{"compound": "NiRhMo2", "space_group": "P4/mmm", "method": "GGA-PBEsol", "bulk modulus [GPa]": 279}